Calculations on a Si dangling bond (backed by two Si and one O) with B in place of the Si near the interface of Al2O3 on Si(001) (0.6 Å into the Si from interface 1, the upper (001) face of Si against Al2O3) with HISS (remark: one site in one model; not checked against measurements) yield a passivation reaction energy (negative if exothermic) exchanging atoms with α-rhombohedral B and Si (Fermi level at mid-gap of Si) of -0.15 eV.
Calculations on a Si dangling bond (backed by two Si and one Ge, a centre of the Pb family) with B in place of the Si near the interface of SiO₂/Si₀.₇₅Ge₀.₂₅(001) strained to Si (0.9 Å deep in Si₀.₇₅Ge₀.₂₅, measured from interface 1) with DFT-HSE06 (remark: one site in one model; not checked against measurements) yield a passivation reaction energy (negative if exothermic) exchanging atoms with α-rhombohedral B and Si (Fermi level at mid-gap of Si0.75Ge0.25) of 0.05 eV.